Simulation summary

r²SCAN+rVV10 gives NH4SmHP3O10 [P-1] a second-order elastic constant C11 of 124 GPa, a second-order elastic constant C12 of 30.7 GPa, a second-order elastic constant C13 of 34.0 GPa, a second-order elastic constant C22 of 64.5 GPa, a second-order elastic constant C23 of 30.8 GPa and a second-order elastic constant C33 of 87.6 GPa. r²SCAN gives F6GaNb [R-3, #148] a second-order elastic constant C11 of 12.7 GPa, a second-order elastic constant C12 of 3.5 GPa, a second-order elastic constant C13 of 8.4 GPa, a second-order elastic constant C33 of 19.1 GPa, a second-order elastic constant C44 of 6.3 GPa and a second-order elastic constant C14 of -3.3 GPa.